Na₉TaV₂Te₁₂ [P3m1] was studied in r2SCAN+D3(BJ)-ATM (remark: doubtful: the cell and its end members may not have kept one structure), where its energy of mixing from Na3VTe4 and Na3TaTe4 in the I-43m structure equals 0.969 meV/atom.
Within r²SCAN, Na₉Ta₂VTe₁₂ [P3m1] (remark: doubtful: the cell and its end members may not have kept one structure) is found to have an energy of mixing from Na3VTe4 and Na3TaTe4 in the I-43m structure of 0.858 meV/atom.